With RPBE//r2SCAN+rVV10, we obtain for the reaction O-In(NMe2)2* + NH3 → O-In(NH2)(NMe2)* + HNMe2 (co-reactant's ligand exchange; following O-H* + In(NMe2)3 → O-In(NMe2)2* + HNMe2; the grafted In is bonded to one O and one OH of the surface) on SiO₂(101) (α-cristobalite, 4.9 single silanols/nm²) (1.63 nm² cell) (remark: r2SCAN+rVV10 missed its lab check on barriers; a barrierless path may exist; a higher saddle may lie on the way; a lower path may exist; the saddle covers only a later part of the step; the saddle covers only part of the step; the starting surface has a lower form) an E(TS) − E(adsorbed products) of 0.10 eV.
Calculations on the etch step *HfF4 + HF(g) → *HfF4-F + H (on 1 O), where F is shared with Hf (HF splitting its H-F bond) on a-HfO₂ surface, F surface density 6.7 nm⁻² (at a site where one Hf atom starts bonded to O at 1.96, O at 2.03, O at 2.03, F at 2.16, F at 2.18, F at 2.25, F at 2.43 Å, 1.19 nm² cell) with rev-vdW-DF2//r2SCAN+rVV10 (remark: not checked against measurements; a barrierless path may exist; a higher saddle may lie on the way; one patch of a glass that a learned potential made; one site of one small amorphous model; other bonds change too; the product isn't quite the equation's; the saddle covers only a later part of the step; the saddle covers only part of the step; the surface is metastable, as it has a lower form) yield a backward reaction barrier of 0.09 eV.